MgSnN2 (R3m), +2% uniaxial strain along [0001]
functional: GGA-PBE
lowest optical-branch frequency at the BZ center (negative for an imaginary mode): 122.0 cm⁻¹

indium monotelluride (InTe), two-dimensional crystal
functional: PET-OMAD-S+D3(BJ) (machine-learned potential)
lowest optical-branch frequency at the BZ center (negative for an imaginary mode): 27.92 cm⁻¹